Calculated properties

At the PBEsol ΔSCF on r2SCAN+rVV10 geometries level, a surface Co atom (bonded to 9 Co, and to Mo of the adsorbate; 0.1 Å below the adsorbate-free surface's top heavy atom) beside the adsorbed product of the step MoO2Cl* → MoO2* + Cl* (earlier: MoO2Cl2 dissociates at its bond to Cl) on bare Co(0001) (coverage 1.19 per nm²) (remark: its lab check passed, but had no case like this; its calibration, in a metal, may not carry over; the product may have lower forms; about the mean of a spin-split line) shows a core-level Co 2p3/2 binding energy (from the Fermi level, calibrated to one measured line) of 778.44 eV.